Calculated properties

We ran PBE on the (100) facet of NiCoFe [I4mm] (t_film = 3.7 Å) and found that its density of states within about 0.2 eV of the Fermi energy is 1.183 states/eV per atom, its DOS spin polarization near EF is -73.82 % and its maximum local spin moment is 2.908 μ_B. We ran PBE on V₂CN [P4/mmm] and found that its formation energy is -0.7 eV per atom. Experimentally, bulk In2O3 (corundum (α), R-3c) has an optical gap of 3.7 eV. We ran PBE on the (0001) facet of corundum-type indium(III) oxide [R3̄c] (t_film = 9.8 Å) and found that its theoretical band gap is 1.3 eV. We ran PET-OMat-S (machine-learned potential) on a neutral Ge-on-Si antisite in WGeSi [I4mm] (pure-element reservoirs, 27-atom supercell) and found that its formation energy E_f is 0.6 eV.